Compound; Space group; Case; Method; Remark; Carbon-13 contact hyperfine coupling [MHz]; b(¹³C) (where A∥ = a + 2b) [MHz]; Local spin population from Voronoi analysis [electrons]
4H-SiC; P63mc; Mg on Si's site next to Sc on Si's site, 4H polytype, charge +1, spin 2, on the hexagonal site of Si and the quasi-cubic site of Si, about Cs symmetry, nucleus: C with 3 Si at 1.85 to 1.87 Å and 1 Mg at 2.12 Å, 5.84 Å from the atom with the most spin, mean of 2 alike; DD-PBE0 on HSE06 geometries; the ground state is unsure; 8.35; 10.7; 0.459